Within DFT-PBEsol, the jump of one host Si atom into a neighboring Si vacancy in VSi2 (P6222) (2.47 Å jump with fractional vector 0.33, 0.16, 0.33) (remark: not checked against measurements) is found to have a migration energy Em of 0.74 eV. Within DFT-PBEsol, the jump of one host Zr atom into a neighboring Zr vacancy in Al3Zr (I4/mmm) (4.09 Å jump with fractional vector 0, 0, -0.24, D023 structure) (remark: not checked against measurements; may depend on the cell's size; the crystal distorts easily, so it may depend on the cell; another atom leaves its site on the way) is found to have a migration energy Em of 6.07 eV. Within DFT-PBEsol, the vacancy-mediated Al self-diffusion jump in Ni₅Al₃ (Cmmm) (Al initial site 2b, final site 4j, hop length 2.78 Å, Δr = (0, -0.28, 0.5) in crystal coordinates, a < b setting) (remark: not checked against measurements) is found to have a migration energy Em of 1.03 eV and a reverse migration barrier of 1.50 eV. The jump of one host Ti atom into a neighboring Ti vacancy in Al2Ti (Cmmm) (3.78 Å jump with fractional vector 0, -0.31, 0, with the a axis shorter than b) was studied in DFT-r2SCAN (remark: not checked against measurements; may depend on the cell's size; another atom leaves its site on the way), where its migration energy Em equals 6.42 eV. The vacancy-mediated jump of one Pt solute atom into an adjacent vacant Ag site in Ag (Fm-3m) (jump vector (0, 0.5, 0.5) in fractional coordinates, jump length 2.9 Å) was studied in DFT-r2SCAN (remark: not checked against measurements), where its migration energy Em equals 1.07 eV. Within DFT-PBEsol, the vacancy-mediated jump of one Re solute atom into an adjacent vacant Al site in Al (Fm-3m) (jump vector (0, 0.5, 0.5) in fractional coordinates, jump length 2.83 Å) (remark: not checked against measurements; may depend on the cell's size) is found to have a migration energy Em of 2.23 eV. Within DFT-PBEsol, the vacancy-mediated Mo self-diffusion jump in Mo₅Si₃ (I4/mcm) (2.45 Å hop between symmetry-equivalent Mo sites (Wyckoff 4b), jump vector (0, 0, -0.5) in fractional coordinates) (remark: not checked against measurements) is found to have a migration energy Em of 2.04 eV. Within RPBE, the vacancy-mediated Ni self-diffusion jump in NiSi (Pnma) (jump vector (-0.5, 0, 0.12) in fractional coordinates, jump length 2.64 Å) (remark: not checked against measurements) is found to have a migration energy Em of 2.25 eV. The vacancy-mediated Al self-diffusion jump in Al₃Ni (Pnma) (jump from Al Wyckoff position 8d to an equivalent position, length 2.73 Å, displacement [0.16, 0.11, 0.5] in units of the cell vectors) was studied in RPBE (remark: not checked against measurements), where its migration energy Em equals 0.31 eV. Within DFT-PBEsol, the jump of one solute Co atom into a neighboring Au vacancy in Au (Fm-3m) (2.92 Å jump with fractional vector 0, 0.5, 0.5) (remark: not checked against measurements) is found to have a migration energy Em of 0.74 eV. The vacancy-mediated jump of one Ag solute atom into an adjacent vacant Cu site in Cu (Fm-3m) (jump vector (0, 0.5, 0.5) in fractional coordinates, jump length 2.53 Å) was studied in DFT-PBEsol (remark: not checked against measurements), where its migration energy Em equals 0.61 eV. Within DFT-r2SCAN, the vacancy-mediated jump of one Re solute atom into an adjacent vacant Mo site in Mo (Im-3m) (jump vector (0.5, 0.5, 0.5) in fractional coordinates, jump length 2.73 Å) (remark: not checked against measurements) is found to have a migration energy Em of 1.60 eV. Within DFT-r2SCAN, the vacancy-mediated Si self-diffusion jump in WSi₂ (I4/mmm) (jump vector (-0.5, -0.5, -0.17) in fractional coordinates, jump length 2.63 Å) (remark: not checked against measurements) is found to have a migration energy Em of 0.68 eV. Within DFT-PBEsol, the jump of one host Al atom into a neighboring Al vacancy in OsAl (Pm-3m) (3 Å jump with fractional vector 1, 0, 0) (remark: not checked against measurements) is found to have a migration energy Em of 2.47 eV. The jump of one host Mo atom into a neighboring Mo vacancy in Al8Mo3 (C2/m) (3.63 Å jump with fractional vector 0, -1, 0, from the 2a Mo site to an equivalent one, cell with β = 101°) was studied in DFT-PBEsol (remark: not checked against measurements; not relaxed in its magnetic state; another atom leaves its site on the way), where its migration energy Em equals 6.88 eV. The vacancy-mediated Ru self-diffusion jump in Ru (P6₃/mmc) (jump vector (0.33, 0.67, 0.5) in fractional coordinates, jump length 2.64 Å) was studied in DFT-r2SCAN (remark: not checked against measurements), where its migration energy Em equals 2.37 eV. Within DFT-PBEsol, the jump of one host Si atom into a neighboring Si vacancy in LuSi (Cmcm) (3.75 Å jump with fractional vector 0, 0, -1) (remark: not checked against measurements) is found to have a migration energy Em of 3.56 eV. The jump of one host Cu atom into a neighboring Cu vacancy in CuAl2 (I4/mcm) (4.24 Å jump with fractional vector -0.5, -0.5, 0) was studied in DFT-r2SCAN (remark: not checked against measurements; the jump passes through an intermediate minimum), where its migration energy Em equals 2.36 eV. Within DFT-PBEsol, the jump of one host Ca atom into a neighboring Ca vacancy in Al2Ca (Fd-3m) (3.46 Å jump with fractional vector 0.25, 0.25, 0.25) (remark: not checked against measurements) is found to have a migration energy Em of 0.65 eV. The vacancy-mediated Si self-diffusion jump in IrSi (Pnma) (jump vector (0.14, -0.5, -0.5) in fractional coordinates, jump length 3.61 Å) was studied in DFT-r2SCAN (remark: not checked against measurements; the crystal distorts easily, so it may depend on the cell; may depend on the cell's size), where its migration energy Em equals 1.59 eV. The vacancy-mediated jump of one Ru solute atom into an adjacent vacant W site in W (Im-3m) (jump vector (0.5, 0.5, 0.5) in fractional coordinates, jump length 2.74 Å) was studied in RPBE (remark: not checked against measurements), where its migration energy Em equals 1.18 eV. Within DFT-r2SCAN, the vacancy-mediated Si self-diffusion jump in W₅Si₃ (I4/mcm) (Si(4a) → equivalent Si(4a), jump distance 2.47 Å, fractional vector (0, 0, -0.5)) (remark: not checked against measurements) is found to have a migration energy Em of 1.24 eV. Within DFT-r2SCAN, the vacancy-mediated Si self-diffusion jump in HfSi (Pnma) (jump vector (-0.09, 0.5, 0.28) in fractional coordinates, jump length 2.45 Å) (remark: not checked against measurements) is found to have a migration energy Em of 0.96 eV. The vacancy-mediated Si self-diffusion jump in ZrSi₂ (Cmcm) (diffusion step of 3.47 Å between Si sites, from 4c (closest atom Si, 2.39 Å away) to 4c (closest atom Si, 2.60 Å away), displacement 0, 0.2, -0.5 in lattice coordinates) was studied in RPBE (remark: not checked against measurements), where its migration energy Em equals 1.16 eV and its reverse migration barrier equals 1.56 eV.